At the DD-PBE0 on HSE06 geometries level, the C_{O}–Cu_{i} center in alpha-quartz silicon dioxide (space group P3_221) (charge +2, spin 1/2, about C1 symmetry, nucleus: Si with 3 O at 1.57 to 1.68 Å and 1 C at 1.84 Å, 1.84 Å from the atom with the most spin) (remark: may be spin-contaminated) shows a Voronoi spin population of the atom of 0.031 electrons.
At the DD-PBE0 on HSE06 geometries level, Mn on In's site in zinc-blende InP (space group F-43m) (charge -1, spin 5/2, about Td symmetry, nucleus: P with 4 In at 2.56 Å, 10.55 Å from the atom with the most spin, mean of 12 alike) shows a Voronoi spin population of the atom of 0.001 electrons.